First-principles data

r2SCAN+rVV10 run on ordered BaTe0.5S0.5 (R-3m) finished: field gradient Vzz (Ba) = 0.68 ×10²¹ V/m², field gradient's asymmetry (Ba) = 0.00, quadrupole coupling size (Ba) = 3.85 MHz, highest NQR line (Ba) = 1.93 MHz, field gradient Vzz (Te) = 3.82 ×10²¹ V/m², field gradient's asymmetry (Te) = 0.00
r2SCAN run on CsRb2HgF6 (P21/c) finished: field gradient Vzz (Cs) = -7.80 ×10²¹ V/m², field gradient's asymmetry (Cs) = 0.82, quadrupole coupling size (Cs) = 0.647 MHz, highest NQR line (Cs) = 0.129 MHz, field gradient Vzz (Rb) = 4.62 ×10²¹ V/m², field gradient's asymmetry (Rb) = 0.60
r2SCAN run on Zr8MoSn2 (Immm) finished: field gradient Vzz (Mo) = -14.9 ×10²¹ V/m², field gradient's asymmetry (Mo) = 0.27, quadrupole coupling size (Mo) = 7.94 MHz, highest NQR line (Mo) = 2.35 MHz, field gradient Vzz (Sn) = 4.46 ×10²¹ V/m², field gradient's asymmetry (Sn) = 0.66
r2SCAN run on Fe12NiGe3 (Pm-3m) finished: field gradient Vzz (Ni) = 0.00 ×10²¹ V/m², field gradient Vzz (Ge) = -1.22 ×10²¹ V/m², field gradient's asymmetry (Ge) = 0.00, quadrupole coupling size (Ge) = 5.78 MHz, highest NQR line (Ge) = 0.963 MHz
r2SCAN run on TlCuPSe3 (P21/c) finished: field gradient Vzz (P) = -0.30 ×10²¹ V/m², field gradient's asymmetry (P) = 0.67
r2SCAN run on Ca5Ag2Al (I4/mcm) finished: field gradient Vzz (Ag) = -5.80 ×10²¹ V/m², field gradient's asymmetry (Ag) = 0.20, field gradient Vzz (Al) = 0.48 ×10²¹ V/m², field gradient's asymmetry (Al) = 0.00, quadrupole coupling size (Al) = 1.72 MHz, highest NQR line (Al) = 0.515 MHz
r2SCAN+U+rVV10 run on Rb2SrMnBr6 (Fm-3m) finished: field gradient Vzz (Rb) = 0.00 ×10²¹ V/m², field gradient Vzz (Sr) = 0.007 ×10²¹ V/m², field gradient's asymmetry (Sr) = 0.00, quadrupole coupling size (Sr) = 0.053 MHz, highest NQR line (Sr) = 0.009 MHz, field gradient Vzz (Mn) = 0.00 ×10²¹ V/m²
r2SCAN run on La2Fe2Sn2C (C2/m) finished: field gradient Vzz (La) = -5.62 ×10²¹ V/m², field gradient's asymmetry (La) = 0.09, quadrupole coupling size (La) = 28.0 MHz, highest NQR line (La) = 5.99 MHz, field gradient Vzz (Fe) = -5.79 ×10²¹ V/m², field gradient's asymmetry (Fe) = 0.45
r2SCAN run on SrFeHf2N4 (Cmcm) finished: field gradient Vzz (Hf) = 5.99 ×10²¹ V/m², field gradient's asymmetry (Hf) = 0.91, quadrupole coupling size (Hf) = 488 MHz, highest NQR line (Hf) = 95.2 MHz
r2SCAN run on Ca3Pd6In2 (Im-3m) finished: field gradient Vzz (Ca) = 2.26 ×10²¹ V/m², field gradient's asymmetry (Ca) = 0.00, quadrupole coupling size (Ca) = 2.23 MHz, highest NQR line (Ca) = 0.477 MHz, field gradient Vzz (Pd) = -8.95 ×10²¹ V/m², field gradient's asymmetry (Pd) = 0.93
r2SCAN run on Ga6Al (P4/nbm) finished: field gradient Vzz (Al) = -2.72 ×10²¹ V/m², field gradient's asymmetry (Al) = 0.00, quadrupole coupling size (Al) = 9.64 MHz, highest NQR line (Al) = 2.89 MHz
r2SCAN run on ScPdAl2 (Cmcm) finished: field gradient Vzz (Sc) = -2.66 ×10²¹ V/m², field gradient's asymmetry (Sc) = 0.89, quadrupole coupling size (Sc) = 14.2 MHz, highest NQR line (Sc) = 2.78 MHz, field gradient Vzz (Pd) = 4.06 ×10²¹ V/m², field gradient's asymmetry (Pd) = 0.38
r2SCAN run on EuClF (P4/nmm) finished: field gradient Vzz (Eu) = 0.91 ×10²¹ V/m², field gradient's asymmetry (Eu) = 0.00, quadrupole coupling size (Eu) = 19.8 MHz, highest NQR line (Eu) = 5.93 MHz, field gradient Vzz (Cl) = -1.63 ×10²¹ V/m², field gradient's asymmetry (Cl) = 0.00
r2SCAN+U run on Fr2MnV2O6Br2 (Cmm2) finished: field gradient Vzz (Fr) = 9.15 ×10²¹ V/m², field gradient's asymmetry (Fr) = 0.11, field gradient Vzz (Mn) = -8.31 ×10²¹ V/m², field gradient's asymmetry (Mn) = 0.34, quadrupole coupling size (Mn) = 66.3 MHz, highest NQR line (Mn) = 19.5 MHz
r2SCAN run on Sr2Zn2Si (C2/m) finished: field gradient Vzz (Si) = 1.24 ×10²¹ V/m², field gradient's asymmetry (Si) = 0.12
r2SCAN+U run on PbCo3(P2O7)2 (P21/c) finished: field gradient Vzz (Pb) = 8.43 ×10²¹ V/m², field gradient's asymmetry (Pb) = 0.93
r2SCAN+rVV10 run on CsCl2F (P4/mmm) finished: field gradient Vzz (Cs) = 11.7 ×10²¹ V/m², field gradient's asymmetry (Cs) = 0.00, quadrupole coupling size (Cs) = 0.970 MHz, highest NQR line (Cs) = 0.208 MHz, field gradient Vzz (Cl) = 50.6 ×10²¹ V/m², field gradient's asymmetry (Cl) = 0.00
r2SCAN run on TlCaHfF7 (Cmcm) finished: field gradient Vzz (Hf) = -5.63 ×10²¹ V/m², field gradient's asymmetry (Hf) = 0.03, quadrupole coupling size (Hf) = 458 MHz, highest NQR line (Hf) = 98.2 MHz
r2SCAN run on Sr2Ir4GaSi3 (P-4m2) finished: field gradient Vzz (Sr) = 2.42 ×10²¹ V/m², field gradient's asymmetry (Sr) = 0.31, quadrupole coupling size (Sr) = 17.8 MHz, highest NQR line (Sr) = 2.95 MHz, field gradient Vzz (Ga) = -1.73 ×10²¹ V/m², field gradient's asymmetry (Ga) = 0.00
r2SCAN+U run on InUBr6 (R-3) finished: field gradient Vzz (In) = 0.23 ×10²¹ V/m², field gradient's asymmetry (In) = 0.17, quadrupole coupling size (In) = 4.22 MHz, highest NQR line (In) = 0.701 MHz, field gradient Vzz (Br) = 14.1 ×10²¹ V/m², field gradient's asymmetry (Br) = 0.39
r2SCAN run on WO3 (Im-3) finished: field gradient Vzz (W) = -0.41 ×10²¹ V/m², field gradient's asymmetry (W) = 0.00, field gradient Vzz (O) = 3.04 ×10²¹ V/m², field gradient's asymmetry (O) = 0.01, quadrupole coupling size (O) = 1.88 MHz, highest NQR line (O) = 0.565 MHz
r2SCAN+rVV10 run on K2CaHgSb2 (Ibam) finished: field gradient Vzz (K) = -1.17 ×10²¹ V/m², field gradient's asymmetry (K) = 0.14, quadrupole coupling size (K) = 1.71 MHz, highest NQR line (K) = 0.856 MHz, field gradient Vzz (Ca) = -1.26 ×10²¹ V/m², field gradient's asymmetry (Ca) = 0.91
r2SCAN run on Na3Ag5F8 (R-3m) finished: field gradient Vzz (Na) = -0.27 ×10²¹ V/m², field gradient's asymmetry (Na) = 0.34, quadrupole coupling size (Na) = 0.672 MHz, highest NQR line (Na) = 0.342 MHz
r2SCAN+U run on NiTiAsO6 (P-31c) finished: field gradient Vzz (O) = 8.95 ×10²¹ V/m², field gradient's asymmetry (O) = 0.48, quadrupole coupling size (O) = 5.54 MHz, highest NQR line (O) = 1.60 MHz